r2SCAN on r2SCAN+rVV10 geometries predicts that a surface W atom (bonded to 2 O and 10 W, and to N of the adsorbate; 1.1 Å below the adsorbate-free surface's top heavy atom) beside the adsorbed product of the step NH3 → NH2* + H* (NH3 dissociates at a bond to H) on W(110) with half a monolayer of O adsorbed at three-fold hollows in a (2×1) pattern (adsorbate coverage of 0.88 per nm²) (remark: the product may have lower forms) has a ground-state QTAIM charge of W of 0.91 e and a final-state Bader charge of W, including the core-hole charge of 0.34 e.